DFT results

With LAK ΔSCF on r²SCAN geometries, we obtain for an O atom (neighbours In at 2.15 Å (which has 5 O), In at 2.16 Å (4 O), In at 2.23 Å (5 O), In at 2.30 Å (7 O); 2.69 Å from the defect) at an O vacancy holding two H (charge 0; as two H on metals; the missing O was bonded to 4 In; nearest metals In at 2.1 Å, In at 2.4 Å, In at 2.7 Å, In at 2.8 Å and In at 3.5 Å) in amorphous In2O3 (remark: not checked against measurements; a learned potential made the glass; includes a lasting rearrangement of the glass) a ΔBE(O 1s) relative to the O mean in the defect-free film of 0.25 eV.

With HSE06 ΔSCF on r²SCAN geometries, we obtain for an O atom (neighbours Ga at 1.84 Å (which has 4 O), Zn at 2.01 Å (4 O), Zn at 2.08 Å (4 O), Zn at 2.10 Å (4 O); 2.9 Å from the defect) at interstitial H (charge -1; as H on metal; nearest metals Zn at 1.6 Å, In at 1.9 Å, Zn at 2.9 Å, In at 3.1 Å and Ga at 3.2 Å) in InGaZnO₄ (amorphous, quench rate = 270 K/ps) (remark: not checked against measurements; a learned potential made the glass; usually not the lowest form at this charge; without the cell's charged background, about 0.2 eV higher per unit of positive charge) a ΔBE(O 1s) relative to the O mean in the defect-free film of 0.29 eV.

With PBEsol ΔSCF on HSE06 geometries, we obtain for an O atom (bonded to 2 Si at 1.62 to 1.63 Å with an angle of 128°; 5.8 Å into the amorphous SiO2 from the interface) in a stack of SiO2 on Si3N4 (model 2) (remark: atoms' shifts narrowly missed their lab check; one small model of the interface) an EB − ⟨EB⟩ for O 1s (average taken inside the amorphous SiO₂) of -0.15 eV, an initial-state O 1s core-level shift with respect to the average line position inside the a-SiO₂ of -0.18 eV and a final-state (relaxation) component of the O 1s chemical shift referenced to the mean peak position inside the amorphous SiO₂ of 0.03 eV.

With r²SCAN ΔSCF, we obtain for a nitrogen-on-oxygen substitution neighboring a phosphorus-on-silicon substitution in low quartz (SiO₂) (charge 0, atom: O with 1 P at 1.58 Å and 1 Si at 1.65 Å, 1.6 Å from the defect) (remark: such values missed their lab check) an O 1s core-electron binding energy shift (ΔCEBE) relative to the pristine lattice of 0.64 eV, an O 1s BE shift due to initial-state effects, relative to the perfect lattice of 0.78 eV and a screening contribution to the O 1s binding-energy shift with respect to the pristine crystal of -0.14 eV.

With r²SCAN ΔSCF, we obtain for an O atom (neighbours Zn at 1.86 Å (which has 4 O), Zn at 1.87 Å (3 O), Zn at 1.95 Å (4 O); 2.81 Å from the defect) at an O vacancy holding two H (charge 0; as two H on metals; the missing O was bonded to 4 Zn; nearest metals Zn at 1.7 Å, Zn at 1.8 Å, Zn at 2.8 Å, Zn at 2.9 Å and Zn at 3.7 Å) in non-crystalline Ga-Zn oxide of metal composition Ga:Zn = 1:5 (remark: not checked against measurements; a learned potential made the glass) a ΔBE(O 1s) relative to the O mean in the defect-free film of -0.48 eV.

Calculations on an O atom (neighbours Ga at 1.98 Å (which has 5 O), Zn at 1.99 Å (4 O), In at 2.08 Å (5 O), In at 2.20 Å (6 O)) in a-InGaZnO (In:Ga:Zn = 3:1:1) (sample 1, generated by quenching, no defect introduced) with HSE06 ΔSCF on r²SCAN geometries (remark: not checked against measurements; a learned potential made the glass) yield a ΔBE(O 1s) relative to the O mean in the defect-free film of -0.14 eV.

With PBEsol ΔSCF on r²SCAN geometries, we obtain for an O atom (bonded to 3 Al at 1.76 to 2.13 Å; 3.8 Å into the amorphous Al2O3 from the electrode's outer plane) in a stack of amorphous Al₂O₃ sandwiched between TiN(001) electrodes with 5.2 additional O atoms/nm² (remark: atoms' shifts narrowly missed their lab check; one small model of the interface; the stack has a lower, rebuilt form; the shift's zero is unsure by a few tenths of an eV) an O 1s XPS chemical shift referenced to the average binding energy of amorphous Al₂O₃ sites 3 to 5.5 Å from the metal of -0.20 eV, an initial-state shift of the oxygen 1s binding energy from its average in the amorphous Al₂O₃ at distances of 3 to 5.5 Å from the metal of 0.01 eV and an electronic relaxation contribution to the O 1s BE shift vs. the average over oxygen atoms 3 to 5.5 Å from the metal in amorphous Al₂O₃ of -0.21 eV.

With HSE06 ΔSCF, we obtain for an O atom (bonded to 1 H at 0.96 Å, 1 Ga at 1.85 Å and 1 Zn at 2.16 Å; bonded to the added H; 0.8 Å into the amorphous InGa3Zn2O8 from the interface) at interstitial H (charge +1; 0.7 Å into the amorphous InGa3Zn2O8 from the interface) in a stack of amorphous Al2O3 on amorphous InGa3Zn2O8 (remark: atoms' shifts narrowly missed their lab check; one small model of the interface; includes a wider rearrangement of the stack) a change in the same atom's O 1s binding energy on introducing the defect of 1.57 eV.

Calculations on an O atom (bonded to 1 Ti at 2.23 Å and 4 Hf at 2.27 to 2.52 Å; 2.2 Å into the amorphous HfO2 from the electrode's outer plane) in a stack of amorphous HfO2 between TiN(001) electrodes with r²SCAN ΔSCF (remark: atoms' shifts narrowly missed their lab check; one small model of the interface; the stack has a lower, rebuilt form; the shift's zero is unsure by a few tenths of an eV) yield an O 1s XPS chemical shift referenced to the average binding energy of amorphous HfO₂ sites 3 to 5.5 Å from the metal of -0.09 eV.

With HSE06 ΔSCF, we obtain for an O atom (bonded to 2 Si at 1.61 to 1.69 Å with an angle of 139°; 0.6 Å into the amorphous Si3N4 from the interface) in a stack of amorphous Si₃N₄ with an amorphous Al₂O₃ overlayer (remark: atoms' shifts narrowly missed their lab check; one small model of the interface; the band offset between the layers probably has the wrong sign) an EB − ⟨EB⟩ for O 1s (average taken inside the amorphous Al₂O₃) of 0.51 eV.

Calculations on an O atom (neighbours Ga at 1.95 Å (which has 4 O), Zn at 2.08 Å (4 O), In at 2.12 Å (6 O), In at 2.27 Å (6 O); 2.77 Å from the defect) at an O vacancy holding two H (charge 0; as two H on metals; the missing O was bonded to 2 In, 1 Ga and 1 Zn; nearest metals Zn at 1.9 Å, In at 2.2 Å, Ga at 2.3 Å, In at 2.6 Å and Zn at 3.1 Å) in amorphous In-Ga-Zn oxide (In:Ga:Zn = 2:1:2) with HSE06 ΔSCF on r²SCAN geometries (remark: not checked against measurements; a learned potential made the glass; includes a lasting rearrangement of the glass) yield a ΔBE(O 1s) relative to the O mean in the defect-free film of 0.19 eV.

Calculations on an O atom (neighbours Ga at 1.87 Å (which has 4 O), Ga at 1.99 Å (4 O), Zn at 2.06 Å (4 O), Zn at 2.12 Å (4 O); 2.55 Å from the defect) at an O vacancy holding one H (charge +1; as H on metal; the missing O was bonded to 2 In, 1 Ga and 1 Zn; nearest metals In at 2.1 Å, Zn at 2.2 Å, In at 2.2 Å, Ga at 2.5 Å and Zn at 3.0 Å) in a-InGaZnO (In:Ga:Zn = 2:1:1) with HSE06 ΔSCF on r²SCAN geometries (remark: not checked against measurements; a learned potential made the glass; without the cell's charged background, about 0.2 eV higher per unit of positive charge) yield a ΔBE(O 1s) relative to the O mean in the defect-free film of 0.88 eV.

With PBEsol ΔSCF on r²SCAN geometries, we obtain for a beryllium-on-aluminum substitution in corundum (Al₂O₃) (charge -1, atom: O with 1 Be at 1.63 Å and 3 Al at 1.85 to 1.97 Å, 1.6 Å from the defect) (remark: such values missed their lab check) an O 1s core-electron binding energy shift (ΔCEBE) relative to the pristine lattice of -0.33 eV.

With LAK ΔSCF on r²SCAN geometries, we obtain for an O atom (bonded to 1 W at 1.97 Å and 2 Hf at 2.02 to 2.07 Å; 2.0 Å into the monoclinic HfO2(010) from the electrode's outer plane) in a stack of monoclinic HfO2(010) between W(110) electrodes (remark: atoms' shifts narrowly missed their lab check; one small model of the interface; the shift's zero is unsure by a few tenths of an eV) a ΔEB(O 1s) relative to the m-HfO₂(010) average taken 3–5.5 Å from the metal electrode of -0.50 eV.

Calculations on an O atom (neighbours Ga at 1.83 Å (which has 4 O), In at 2.10 Å (6 O), In at 2.20 Å (6 O)) in amorphous In-Ga-Zn oxide (In:Ga:Zn = 3:2:1) (defect-free, quenched sample 2) with HSE06 ΔSCF on r²SCAN geometries (remark: not checked against measurements; a learned potential made the glass) yield a ΔBE(O 1s) relative to the O mean in the defect-free film of -0.31 eV.

Calculations on C on O's site in HfZrO4 (Pc) (polar orthorhombic phase, Hf and Zr in alternate (001) planes, charge +2, on the O site with 2 Hf at 2.12 to 2.24 Å and 2 Zr at 2.15 to 2.26 Å, atom: O with 1 C at 1.50 Å, 2 Zr at 2.14 to 2.35 Å and 1 Hf at 2.26 Å, 1.5 Å from the defect) with r²SCAN ΔSCF (remark: such values missed their lab check) yield an O 1s core-level shift relative to the same site in the perfect crystal of 1.96 eV, an O 1s binding energy minus its site-averaged value in the defect-free lattice of 1.74 eV, an initial-state component of the oxygen 1s XPS chemical shift, referenced to the same crystallographic site in the defect-free host of 1.95 eV and a final-state term of the O 1s CLS (referenced to the equivalent site in the defect-free bulk) of 0.01 eV.

Calculations on an antimony-on-tin substitution neighboring a tin monovacancy in rutile SnO₂ (charge -3, atom: O with 1 Sb at 1.89 Å and 1 Sn at 1.97 Å, 1.9 Å from the defect) with PBEsol ΔSCF on r²SCAN geometries (remark: such values missed their lab check) yield an O 1s core-electron binding energy shift (ΔCEBE) relative to the pristine lattice of -1.80 eV.

Calculations on an O atom (in a molecule with no bond to the surface; bonded to H and C; donating an H bond to O) of intact adsorbed HCOOH on Si(100)-(2×1), with one OH and one H on each dimer, and every OH on the same side of the row (coverage 0.85 per nm²) with PBEsol ΔSCF on r²SCAN+rVV10 geometries (remark: not checked against measurements; at best metastable, as a reacted form is lower; less sure, as electrons probably drifted into a level that the hole pulls down) yield an O 1s CLS vs. gaseous HCOOH (O site bonded to H and C) of -2.48 eV.

With HSE06 ΔSCF on r²SCAN geometries, we obtain for an O atom (neighbours Ga at 1.82 Å (which has 4 O), Ga at 1.89 Å (4 O), Zn at 1.93 Å (4 O); 3.48 Å from the defect) at interstitial H (charge -1; as H on metal; nearest metals Zn at 1.7 Å, Zn at 1.7 Å, Zn at 2.8 Å, Ga at 2.8 Å and Zn at 3.1 Å) in non-crystalline Ga-Zn oxide of metal composition Ga:Zn = 1:2 (remark: not checked against measurements; a learned potential made the glass; usually not the lowest form at this charge; without the cell's charged background, about 0.2 eV higher per unit of positive charge) a ΔBE(O 1s) relative to the O mean in the defect-free film of 0.04 eV.

Calculations on an O atom (of a hydroxyl; neighbours Ga at 1.85 Å (which has 5 O), Ga at 2.04 Å (5 O); H at 0.982 Å; 0.98 Å from the defect) at interstitial H (charge +1; as a hydroxyl; nearest metals Zn at 2.4 Å, Ga at 2.4 Å, Ga at 2.5 Å, Ga at 2.5 Å and Zn at 2.6 Å) in a-InGaZnO (In:Ga:Zn = 1:3:6) with LAK ΔSCF on r²SCAN geometries (remark: a learned potential made the glass; includes a lasting rearrangement of the glass; without the cell's charged background, about 0.2 eV higher per unit of positive charge) yield a ΔBE(O 1s) relative to the O mean in the defect-free film of 1.23 eV.

Calculations on an O atom (bonded to 1 H at 0.97 Å and 2 In at 2.11 to 2.14 Å; bonded to the added H; 5.0 Å into the amorphous InGaZnO4 from the interface) at interstitial H (charge +1; 5.8 Å into the amorphous InGaZnO4 from the interface) in a stack of amorphous InGaZnO₄ with an amorphous HfO₂ overlayer with PBEsol ΔSCF on HSE06 geometries (remark: atoms' shifts narrowly missed their lab check; one small model of the interface; includes a wider rearrangement of the stack) yield an O 1s CLS vs. mean BE inside defect-free a-InGaZnO₄ of 0.97 eV, an initial-state contribution to the O 1s core-level shift relative to the mean line position inside defect-free amorphous InGaZnO₄ of 0.30 eV and an O 1s final-state shift, referenced to the mean peak position in the interior of the pristine amorphous InGaZnO₄ of 0.67 eV.

With PBEsol ΔSCF on r²SCAN geometries, we obtain for an O atom (bonded to 1 Hf at 2.10 Å and 2 Zr at 2.12 to 2.17 Å; 3.9 Å into the orthorhombic Hf0.5Zr0.5O2 from the electrode's outer plane that the polarization points away from) in a stack of Hf₀.₅Zr₀.₅O₂ (orthorhombic) between two W(001) contacts (remark: atoms' shifts narrowly missed their lab check; one small model of the interface; the shift's zero is unsure by a few tenths of an eV) an O 1s BE shift (vs. mean line in orthorhombic Hf₀.₅Zr₀.₅O₂, 3–5.5 Å from the metal) of -0.45 eV, an initial-state part of the O 1s shift (relative to the mean line 3 to 5.5 Å from the metal in the orthorhombic Hf0.5Zr0.5O2) of -0.32 eV and a final-state (screening) part of the O 1s shift (relative to the mean line 3 to 5.5 Å from the metal in the orthorhombic Hf0.5Zr0.5O2) of -0.13 eV.

Calculations on a zirconium-on-hafnium substitution in monoclinic HfO₂ (charge 0, atom: O with 2 Hf at 2.04 to 2.13 Å and 1 Zr at 2.06 Å, 2.1 Å from the defect) with PBEsol ΔSCF on r²SCAN geometries (remark: such values missed their lab check) yield an O 1s core-level shift relative to the same site in the perfect crystal of -0.01 eV and an O 1s binding energy minus its site-averaged value in the defect-free lattice of -0.25 eV.

Calculations on an O atom (neighbours Ga at 1.81 Å (which has 4 O), Ga at 1.89 Å (6 O), In at 2.03 Å (5 O); 2.52 Å from the defect) at an O vacancy (charge 0; the missing O was bonded to 2 In and 2 Ga; nearest metals Ga at 1.8 Å, In at 1.8 Å, Ga at 2.2 Å, In at 2.8 Å and Ga at 3.5 Å) in non-crystalline In-Ga oxide of metal composition In:Ga = 1:2 with LAK ΔSCF on r²SCAN geometries (remark: not checked against measurements; a learned potential made the glass; includes a lasting rearrangement of the glass) yield a ΔBE(O 1s) relative to the O mean in the defect-free film of -0.22 eV.

With PBEsol ΔSCF on r²SCAN+rVV10 geometries, we obtain for an O atom (bonded to C and Hf, and to Ru of the surface; one of 3 alike) of intact adsorbed Hf(OMe)4 on uncovered (0001) face of ruthenium (adsorbed at a surface density of 0.99 × 10¹⁴ per cm²) (remark: not checked against measurements) a core-level O 1s binding-energy shift (relative to O bonded to C and Hf in gaseous Hf(OMe)4, after adding the adsorbate-free surface's work function) of -0.57 eV.

Calculations on an O atom (bonded to 1 Si at 1.66 Å and 3 Ga at 2.21 to 2.27 Å; 1.0 Å into the β-Ga2O3 from the interface) in a stack of amorphous SiO2 on β-Ga2O3(-201) with HSE06 ΔSCF (remark: atoms' shifts narrowly missed their lab check; one small model of the interface) yield an EB(O 1s) − mean EB(O 1s, β-Ga₂O₃ interior) of 0.45 eV.

Calculations on an O atom (bonded to 1 Si at 1.66 Å and 1 P at 1.66 Å with an angle of 148°; bonded to the added P; 0.1 Å into the Si from the Si/SiO2 interface at the channel's upper face) at a Si dangling bond (backed by two Si and one O) with P in place of the Si (charge 0; 0.5 Å into the Si from the Si/SiO2 interface at the channel's upper face) in a stack of HfO2/SiO2 on Si(001) with PBEsol ΔSCF on HSE06 geometries (remark: atoms' shifts narrowly missed their lab check; one small model of the interface) yield a change in the same atom's O 1s binding energy on introducing the defect of 0.12 eV, an initial-state component of the O 1s CLS vs. the same atom in the defect-free cell of 0.34 eV and a final-state contribution to the O 1s core-level shift relative to the same atom without the defect of -0.22 eV.

With HSE06 ΔSCF, we obtain for an O atom (bonded to 2 Si at 1.62 to 1.64 Å with an angle of 132°; 3.4 Å from the defect's centre; 1.6 Å into the Si from the interface) at a Si dangling bond (backed by three Si, a model of the Pb1 centre) (charge 0; spin moment 1 μB; 1.1 Å into the Si from the interface) in a stack of SiO₂ film on the Si(001) substrate in model 3 (remark: atoms' shifts narrowly missed their lab check; one small model of the interface; the mean of any spin-split line) a change in the same atom's O 1s binding energy on introducing the defect of -0.05 eV.

Calculations on an O atom (neighbours Zn at 1.98 Å (which has 6 O), In at 2.07 Å (6 O), In at 2.11 Å (6 O)) in a-InGaZnO (In:Ga:Zn = 5:1:3) (sample 1, generated by quenching, no defect introduced) with r²SCAN ΔSCF (remark: not checked against measurements; a learned potential made the glass) yield a ΔBE(O 1s) relative to the O mean in the defect-free film of -0.88 eV.

Calculations on an O atom (bonded to 1 Si at 1.65 Å and 3 Y at 2.22 to 2.62 Å; 1.0 Å into the amorphous Y2O3 from the interface) in a stack of amorphous SiO₂ with an amorphous Y₂O₃ overlayer with PBEsol ΔSCF on HSE06 geometries (remark: atoms' shifts narrowly missed their lab check; one small model of the interface) yield an EB − ⟨EB⟩ for O 1s (average taken inside the amorphous Y₂O₃) of 1.37 eV, an initial-state O 1s core-level shift with respect to the average line position inside the a-Y₂O₃ of 0.59 eV and a final-state (relaxation) component of the O 1s chemical shift referenced to the mean peak position inside the amorphous Y₂O₃ of 0.78 eV.

With r²SCAN ΔSCF on r²SCAN+rVV10 geometries, we obtain for an O atom (in C9H9O3Ru; bonded to C; O-C 1.15 Å) of the adsorbed product of the step Ru(dmbd)(CO)3 → C9H9O3Ru* + H* (Ru(dmbd)(CO)3 dissociates at a C-H bond of one of the diene's methyls; dmbd = 2,3-dimethylbutadiene) on uncovered (111) face of platinum (adsorbed at a surface density of 0.94 × 10¹⁴ per cm²) (remark: not checked against measurements; the program warned about the relaxation's electronic state; the product may have lower forms; a charge-transfer final state, so the main line may lie higher) a ΔBE(O 1s) vs. O bonded to C in Ru(dmbd)(CO)₃(g) (adsorbate-free surface work function added) of -0.63 eV and a final-state (screening) part of the O 1s shift (relative to O bonded to C in gaseous Ru(dmbd)(CO)3, after adding the adsorbate-free surface's work function) of -1.95 eV.

Calculations on an O atom (neighbours Zn at 1.97 Å (which has 4 O), Zn at 2.01 Å (4 O), Zn at 2.01 Å (4 O), Zn at 2.07 Å (4 O); 2.76 Å from the defect) at interstitial H (charge -1; as H on metal; nearest metals Zn at 1.6 Å, Zn at 1.9 Å, In at 2.7 Å, Zn at 2.9 Å and Zn at 2.9 Å) in amorphous In-Zn oxide (In:Zn = 1:3) with r²SCAN ΔSCF (remark: not checked against measurements; a learned potential made the glass; usually not the lowest form at this charge; includes a lasting rearrangement of the glass; without the cell's charged background, about 0.2 eV higher per unit of positive charge) yield a ΔBE(O 1s) relative to the O mean in the defect-free film of -0.47 eV.